Computed values

TiI4 + Al(CH3)2Cl → TiClI3 + Al(CH3)2I (gas-phase ligand exchange); collision-limit rate theory on ωB97M-V//ωB97X-D3(BJ) (remark: not checked against measurements; no saddle was found, and the real rate may be far lower); log10 of an upper limit on the rate constant (cm³ molecule⁻¹ s⁻¹) at 100 °C in the high-pressure limit -9.7; log10 of an upper limit on the rate constant (cm³ molecule⁻¹ s⁻¹) at 200 °C in the high-pressure limit -9.6; log10 of an upper limit on the rate constant (cm³ molecule⁻¹ s⁻¹) at 300 °C in the high-pressure limit -9.6; log10 of an upper limit on the rate constant (cm³ molecule⁻¹ s⁻¹) at 400 °C in the high-pressure limit -9.5
removal of a neutral NH2 fragment from Ga(NH2)2⁺ in vacuum to leave Ga(NH2)⁺; ωB97M-V//ωB97X-D3(BJ) (remark: not checked against measurements); E_diss at 0 K 3.48 eV
beta-gallium(III) oxide, Fe-for-Ga substitution (FeGa), minimum-energy configuration at every charge state; DFT-HSE06 (remark: the supercell may bias an open shell's anisotropy; not checked against measurements); sensitivity of the defect formation energy to biaxial tensile strain in the (001) plane, charge state -1, electron chemical potential at the VBM -95 meV/%; formation energy change per unit tensile strain under [100] uniaxial stress, q = -1, EF at the valence band maximum -14 meV/%
In-Ga-Zn oxide (amorphous, 10:1:1 metal atomic ratio), O atom (bonded to 4 In; 3.22 Å from the defect) at an O vacancy holding one H (charge +1; as H on metal; the missing O was bonded to 3 In; nearest metals In at 1.9 Å, In at 2.2 Å, In at 2.8 Å, In at 3.3 Å and In at 3.6 Å); LAK on r²SCAN geometries (remark: such values missed their lab check; a learned potential made the glass); ¹⁷O C_Q -2.49 MHz
anatase TiO2 co-doped with 1 Zn on Ti and 2 F on O sites per 8 formula units, most stable configuration found, cell and ions fully relaxed, P-42m symmetry; DFT-PBEsol (remark: not checked against measurements); softest optical mode frequency at Γ (24 atoms per cell, LO-TO splitting not included) 63 cm⁻¹; highest zone-centre optical phonon frequency in the 24-atom cell without LO-TO splitting 851 cm⁻¹
CH3C(CH2)OH adsorbed on the Ru(0001) surface; detailed balance with unit sticking on optB88-vdW//rev-vdW-DF2 (remark: the same calculation in rev-vdW-DF2 missed its lab check on binding energies); log10(kd/s⁻¹) for desorption at 200 °C 2.8; log10(kd/s⁻¹) for desorption at 300 °C 5.4; log10(kd/s⁻¹) for desorption at 400 °C 7.2
CCH2CHCCCH2CHC adsorbed on the Ir(111) surface; RPBE//rev-vdW-DF2 (remark: the same calculation in rev-vdW-DF2 missed its lab check); formation energy with CH4(g) and H2(g) as reference states 9.83 eV
Si(001)-(2×1):H, reaction SnCl4(g) + H* → SnCl3* + HCl(g) (exchange with a surface group; the two bonds swap partners) at a surface Si atom, 2.36 nm² surface cell; r²SCAN+rVV10 (remark: not checked against measurements; other bonds change too); energy of the separated products relative to the separated reactants -0.31 eV; reaction energy to the adsorbed product state, referenced to the separated reactants, before desorption -0.58 eV; product desorption energy 0.27 eV
In-Ga-Zn oxide (amorphous, 1:2:1 metal atomic ratio), O atom (neighbours Ga at 1.85 Å (which has 4 O), Zn at 1.94 Å (5 O), In at 2.10 Å (6 O); H at 2.10 Å; 2.1 Å from the defect) at interstitial H (charge 0; as unbonded H; nearest metals Zn at 2.3 Å, Ga at 2.5 Å, Zn at 2.7 Å, Ga at 2.7 Å and In at 2.7 Å); DFT-r2SCAN (remark: a learned potential made the glass; this form is never the stable one in HSE06); ¹⁷O isotropic hyperfine coupling constant -70.0 MHz; ¹⁷O HFC tensor principal value of least magnitude -52.0 MHz; intermediate-magnitude principal value of the ¹⁷O hyperfine tensor -52.0 MHz; principal ¹⁷O hyperfine coupling constant of largest magnitude -106 MHz
gaseous AlMe(O2CH)⁻, rearranged, anion of: (formato)(methyl)aluminium; ωB97M-V//ωB97X-D3(BJ); multiplicity of the most stable spin state 1
Hf0.25Zr0.75O2 + 6.25 at.% Ge (cation basis), orthorhombic Pbca, antipolar, zero external stress, random alloy modelled by one Zr23Hf7Ge2O64 SQS; DFT (LDA) (remark: not checked against measurements); ΔE relative to the polar Pca2_1 phase 5.7 meV per formula unit
the reaction H2* + F* → HF* + H* on Mo(110); harmonic transition-state theory on r²SCAN+rVV10//rev-vdW-DF2 (remark: the same calculation in rev-vdW-DF2 missed its lab check on barriers; probably too high; only an estimate, as no saddle converged); log10(kf/s⁻¹) at 200 °C, per site at unit coverages 5.1; log10(kf/s⁻¹) at 300 °C, per site at unit coverages 6.7; log10(kf/s⁻¹) at 400 °C, per site at unit coverages 7.8; common logarithm of the rate constant of the back reaction in s⁻¹ per site, at 300 °C and unit coverages 12.9
low-density non-crystalline InGaZnO4 (mass density 5.24 g/cm³), O atom (bonded to 1 In and 2 Ga; 3.09 Å from the defect) at interstitial H (charge +1; as a hydroxyl; nearest metals In at 2.6 Å, Zn at 2.7 Å, Zn at 2.7 Å, Zn at 2.7 Å and Ga at 3.3 Å); DFT-r2SCAN (remark: not checked against measurements; a learned potential made the glass; without the cell's charged background, about 0.2 eV higher per unit of positive charge; with the core hole its sign may differ); O 1s BE shift (initial state only) vs. mean O BE of the defect-free film 0.47 eV; defect-induced initial-state shift in the O 1s binding energy of the same atom 0.23 eV
Ti-site vacancy at the Si/Ti-terminated surface of the FeB-type TiSi(010) slab, ideal truncation of the bulk crystal; DFT-r2SCAN (remark: not checked against measurements; may include the magnetism of the slab's underside; uses lower magnetic states in which it wasn't relaxed; this ideal face wouldn't be stable in equilibrium); effective formation energy with chemical potentials set by the stoichiometric bulk crystal at 300 °C 0.49 eV
HfO2(-111) (monoclinic, chlorinated surface, 9.2 Cl/nm²), top Hf atom (originally bonded to 4 O and 3 Cl) carrying 4 OCH3 (the surface has 4 Cl fewer), 1.31 nm² surface cell; r²SCAN+rVV10 (remark: a state may be metastable; includes the strain of a crowded layer); Bader charge q of the hafnium atom 2.63 e; total Bader charge of the ligands -2.58 e; outward displacement of the Hf atom 2.58 Å; d_min(Hf–surface) 2.22 Å; number of surface bonds retained by the Hf atom 1
second transition state in the aqueous cleavage of the Si-O bond of Si(CH3)2-O in the ring Si(CH3)2O(SiH2O)2 (a cluster model of a low-k organosilicate) by OH⁻, 3 further explicit waters, etchant at 1 mol/L, associative path; at this point: Si-O breaks; B3LYP-D4/C-PCM; length of the Si–O bond to the leaving group 2.176 Å; imag. freq. (abs. value) 107 cm⁻¹